First-principles data

According to r²SCAN+U, TaVO4 (#14) has an elastic constant (C46) of -56.8 GPa.
According to DFT (r2SCAN), LaNi2Zn (#59) has a nearest neighbours (Ni–Zn) of 2.44 Å and a nearest neighbours (La–Ni) of 2.80 Å.
According to DFT (r2SCAN), Hf3Zn11 (#71) has a volume of 15.5 Å³/atom.
According to r²SCAN + spin-orbit coupling, CrW3O12 (#1) has a valence spin splitting of 0.00 meV and a conduction spin splitting of 49 meV.
According to DFT (r2SCAN), AcAg2Zn3 (P6/mmm) has a mean Bader basin volume (Ac) of 26.1 Å³, a mean Bader basin volume (Ag) of 20.5 Å³ and a mean Bader basin volume (Zn) of 18.0 Å³.
According to DFT (r2SCAN), KTl2YF6 (#14) has a formation energy of -3.12 eV/atom.
At the r²SCAN+rVV10 level, FeO(O2)(SO4) (#2) shows a shear modulus of 13.8 GPa, a Young's modulus of 33.4 GPa, a Poisson ratio of 0.21, a density of 2.82 g/cm³, a hydrostatic bulk modulus of 15.0 GPa and a universal anisotropy index of 4.8.
According to r²SCAN+rVV10, NbS2Br2 (P-1) has a mean Bader charge (Nb) of 1.75 e, a mean Bader charge (S) of -0.34 e and a mean Bader charge (Br) of -0.54 e.
According to r²SCAN+U+rVV10, RbV4Cl11 (#51) has a formation energy of -1.67 eV/atom.
According to DFT (r2SCAN), HfTi2Se (#63) has a field gradient Vzz (Hf) of 23.0 ×10²¹ V/m², a field gradient's asymmetry (Hf) of 0.05, a quadrupole coupling size (Hf) of 1873 MHz, a highest NQR line (Hf) of 401 MHz, a field gradient Vzz (Ti) of -2.46 ×10²¹ V/m² and a field gradient's asymmetry (Ti) of 0.00.
At the r²SCAN+rVV10 level, K2MnU2Te6 (#12) shows a states at the Fermi level of 0.18 per eV per atom.
At the DFT (r2SCAN) level, CaAgSi (Imm2) shows a formation energy of -0.44 eV/atom.